First-principles data

A Mn-on-N substitution in TiAlN2 (I41/amd) (alloy with ordered site occupancies) was studied in optB86b-vdW on r²SCAN geometries (remark: not checked against measurements), where its solution energy (against bulk Mn and N2) equals 8.48 eV. the gas-phase dissociation ZrF4(py) → ZrF3(py) + F (py: pyridine) was studied in ωB97M-V//ωB97X-D3(BJ) (remark: not checked against measurements), where its bond dissociation energy at 0 K equals 6.62 eV. Within rev-vdW-DF2, HBr* → Br* + H* on Si-terminated tetragonal MoSi2(112) (remark: this method missed its lab check) is found to have an activation barrier from the adsorbed reactant of 0.05 eV and an energy of the transition state relative to the gas-phase reactant of -0.26 eV. interstitial O near the interface of amorphous HfO2 on amorphous InGaZn4O7 (1.9 Å into the amorphous HfO2 from interface 1, bonded to 2 Hf + 1 O at charge +2, bonded to 4 Hf at charge -2) was studied in HSE06 (remark: one site in one model), where its net spin moment (charge state -1) equals 1 μB, its length of the O atom's shortest bond, to Hf (charge state -1) equals 2.187 Å, its intrinsic atomic orbital (IAO) charge of the O atom (charge state -1) equals -0.52 e and its largest Hirshfeld spin of one atom, on O (charge state -1) equals 0.65 μB. Within binary-encounter-Bethe (BEB) theory on Hartree-Fock orbitals with an ωB97M-V threshold, gaseous Ru(CO)4(NCMe) (name: (acetonitrile)tetracarbonylruthenium) (remark: not checked against measurements; Hartree-Fock's electronic state may differ from DFT's) is found to have a total electron-impact ionization cross section at 8 eV of 0.210 Å², a total electron-impact ionization cross section at 10 eV of 0.996 Å², a total electron-impact ionization cross section at 12 eV of 1.86 Å², a total electron-impact ionization cross section at 15 eV of 3.16 Å², a total electron-impact ionization cross section at 20 eV of 6.38 Å² and a total electron-impact ionization cross section at 30 eV of 13.1 Å². Within r²SCAN+SOC, C54 TiGe2 (structure optimized with r2SCAN, axes chosen so that c > b > a) is found to have a product ρλ of resistivity and mean free path (constant mean free path, along a) of 12.8 ×10⁻¹⁶ Ω m², a product ρλ of resistivity and mean free path (constant mean free path, along b) of 14.8 ×10⁻¹⁶ Ω m², a product ρλ of resistivity and mean free path (constant mean free path, along c) of 15.4 ×10⁻¹⁶ Ω m² and a product ρλ of resistivity and mean free path (constant mean free path, from the conductivity's mean over directions) of 14.2 ×10⁻¹⁶ Ω m². A Zn atom (bonded to 4 O; 3.83 Å from the defect) at an O vacancy (charge 0; the missing O was bonded to 1 In and 3 Zn; nearest metals Zn at 1.6 Å, Zn at 1.8 Å, In at 1.9 Å, Zn at 3.1 Å and Zn at 3.2 Å) in a-InZnO (In:Zn = 1:3) was studied in r2SCAN (remark: such values missed their lab check; a learned potential made the glass; it may ionize in a larger cell; the sign means little, as η is near 1), where its quadrupole coupling C_Q of ⁶⁷Zn equals 26.4 MHz and its field-gradient asymmetry η equals 0.95. Within BEEF-vdW on rescaled rev-vdW-DF2 geometries, a single Cl-for-Mo substitution 4.1 Å under the terminating Si plane of Mo3Si(110) (remark: the same calculation in rev-vdW-DF2 missed its lab check on pure metals) is found to have a substitution energy (Cl taken from gaseous HCl minus ½ H2, Mo returned to solid Mo) of 4.57 eV. Ga/Ta co-substituted rutile TiO2 (4 Ga and 4 Ta per 8 f.u., each replacing one Ti) (space group P-421m, lowest-energy configuration sampled, fully relaxed at zero pressure) was studied in DD-PBE0 on r²SCAN+rVV10 geometries (remark: not checked against measurements), where its computed band gap equals 4.2 eV. Within r²SCAN+rVV10, CO adsorbate on the (110) face of fluorinated rutile SnO2, 4.7 terminal F/nm² and 4.7 bridging F/nm² (adsorbed as the whole molecule, 0.78 per square nanometre) is found to have a shortest nonbonded distance from adsorbate C to surface Sn of 3.65 Å and a largest change in C-O bond length on adsorption of -0.002 Å. Within rev-vdW-DF2//r²SCAN+rVV10, adsorption structure of GeH4 on bare, non-hydroxylated α-Al2O3(0001) (adsorbed as the whole molecule, 0.73 per square nanometre) (remark: not checked against measurements) is found to have an adsorption energy (negative if bound) of -0.47 eV. Within r2SCAN, an extra Cu atom in amorphous MgSiO3 (charge 0, mean over cells' lowest sites) (remark: a learned potential made the glass) is found to have a Bader charge of Cu of 0.14 e and a net spin moment of 1 μB. Within BEEF-vdW on rescaled rev-vdW-DF2 geometries, I in place of one Nb atom 4.1 Å below the Si-terminated NbSi2(10-12) surface (I relaxes off the site) (remark: the same calculation in rev-vdW-DF2 missed its lab check on pure metals; a host atom moved far off its site) is found to have a substitution energy (I taken from gaseous HI minus ½ H2, Nb returned to solid Nb) of 6.41 eV. A C atom (bonded to 3 H and C; one of 2 alike) of intact adsorbed acetone on bare (100) face of TiN (0.86 nm⁻² coverage) was studied in r²SCAN on r²SCAN+rVV10 geometries (remark: the hole is probably overscreened in this small cell), where its Bader charge of C (with the core hole, counting its charge) equals -1.08 e and its adsorbate's gain of Bader electrons with the core hole (which overstates the charge transfer) equals 0.48. A surface O atom (bonded to 3 La; 2.8 Å below the surface's top heavy atom; one of 2 alike) of fluorinated hexagonal La2O3(0001), with 15.0 F per nm² was studied in r²SCAN ΔSCF on r²SCAN+rVV10 geometries (remark: its lab check passed, but had no case like this; one of several forms of this termination; the surface is metastable, as it has a lower form; the substrate's O line converged slowly; a little less sure, as it converged slowly), where its core-level O 1s binding-energy shift (relative to the substrate's own line) equals -0.33 eV and its final-state (screening) part of the O 1s shift (relative to the substrate's own line) equals 0.13 eV. Within LAK with a full core hole on r²SCAN geometries, an O atom (neighbours Ga at 1.95 Å (which has 4 O), Zn at 2.11 Å (4 O), Zn at 2.17 Å (5 O), In at 2.20 Å (5 O); 2.24 Å from the defect) at an O vacancy (charge +2; the missing O was bonded to 1 In, 1 Ga and 2 Zn; nearest metals Zn at 1.9 Å, Ga at 2.4 Å, Zn at 2.5 Å, In at 2.6 Å and Ga at 3.4 Å) in amorphous InGaZnO4 (remark: such values missed their lab check; a learned potential made the glass; includes a lasting rearrangement of the glass) is found to have a shift of the onset of the O K-edge absorption (relative to the same atom without the defect) of 0.30 eV and a shift of the centroid of the O K-edge absorption (relative to the same atom without the defect) of -0.33 eV. the reaction HCl* → Cl* + H* on Si-terminated C54-TiSi2(111) precovered with 10.3 Cl per nm² (1.36 nm² cell) was studied in harmonic transition-state theory on rev-vdW-DF2 (remark: this method missed its lab check on clean surfaces' barriers; the surface itself rearranges; the layer rearranges into a lower form than its reference; an adsorbed state may be short-lived; the layer has a lower arrangement that the search missed; counts from the reactant's rearranged layer; may include a further rebuilding of the surface; the saddle is mainly another motion than the bond's breaking), where its log10 of the forward rate constant in s⁻¹ (200 °C) equals 4.3, its log10 of the forward rate constant in s⁻¹ (300 °C) equals 5.6, its log10 of the forward rate constant in s⁻¹ (400 °C) equals 6.5 and its log10 of the backward rate constant in s⁻¹ (300 °C, per site at unit coverages) equals 1.5. Within PBEsol ΔSCF on r²SCAN geometries, O on a lattice site complexed with a vacancy in diamond (C) (charge +2, atom: O with 3 C at 1.55 to 1.56 Å, part of the defect) (remark: such values missed their lab check) is found to have a core-level O 1s binding-energy shift (relative to interstitial O at charge 0) of 3.79 eV. scission of CH3NCH* into CH3NC* and H* on the (100) face of the δ phase of Ni2Si terminated by Ni (axes b < a < c) was studied in rev-vdW-DF2 (remark: not checked against measurements), where its reaction energy (each species adsorbed separately) equals 0.29 eV. Ag at the bcc Mo Σ5 (310)[001] symmetric tilt GB (one impurity atom per 0.78 nm²) was studied in r2SCAN (remark: not checked against measurements), where its free-surface segregation energy from a substitutional site in bulk Mo (negative if bound) (solute at its most stable site on either fracture surface) equals -2.53 eV. SiHBr3 adsorbed on Si-terminated HfSi(210) (axes b < c < a) was studied in detailed balance with unit sticking on r²SCAN+rVV10//rev-vdW-DF2 (remark: the same calculation in rev-vdW-DF2 missed its lab check on binding energies; some starts fell apart, so it may be short-lived), where its log10 of the desorption rate constant in s⁻¹ (200 °C) equals -4.7, its log10 of the desorption rate constant in s⁻¹ (300 °C) equals -1.0 and its log10 of the desorption rate constant in s⁻¹ (400 °C) equals 1.5. An O atom (bonded to 3 In and 1 Zn; to 3 In without the defect; 3.74 Å from the defect) at an O vacancy holding two H (charge 0; as two H on metals; the missing O was bonded to 1 In, 1 Ga and 2 Zn; nearest metals In at 1.9 Å, Ga at 2.0 Å, Zn at 2.1 Å, Zn at 2.2 Å and Zn at 3.6 Å) in a-InGaZnO (In:Ga:Zn = 2:1:1) was studied in HSE06 on r²SCAN geometries (remark: such values missed their lab check; a learned potential made the glass), where its quadrupole coupling C_Q of ¹⁷O equals 4.32 MHz. Within DD-r²SCAN, S on Si's site next to a vacancy of Si in diamond cubic Si (Fd-3m) (net spin 1 μB at charge +1 and 0 μB at charge 0) (remark: the spin is unsure; a lower electronic state was found; such values missed their lab check) is found to have an emission width at 0 K (electron capture at charge +1) of 0.06 eV and an emission width at 0 K (hole capture at charge 0) of 0.09 eV. Within transition-state theory on ωB97M-V//r²SCAN+rVV10, the reaction [C2F3O2]* + Ru(tmm)(CO)3 → [C2F3O2]Ru(tmm)(CO)2* + CO (Ru(tmm)(CO)3 = tricarbonyl(trimethylenemethane)ruthenium) at a full inhibitor layer of CF3COOH (bound by CF3COOH + NH2* → C2O2F3* + NH3; 3.4 per nm²) on amorphous Si3N4 film surface with NH2 and NH site densities of 4.3 and 4.3 nm⁻², respectively (1.16 nm² surface unit cell, gas-phase pressure of 10 Pa) (remark: not checked against measurements; an unconfirmed saddle; its edge-sharing tetrahedra may be unusually reactive; one patch of a glass that a learned potential made; the slab has a lower form; with estimated vibrations) is found to have a Arrhenius activation energy of the reaction from the adsorbed state (250 °C) of 1.59 eV, a log10 of the rate constant of the reaction from the adsorbed state in s⁻¹ (250 °C) of -1.8, a log10 of the reverse rate constant in s⁻¹ (250 °C) of 10.3 and a log10 of the reaction probability per collision (250 °C) of -14.8.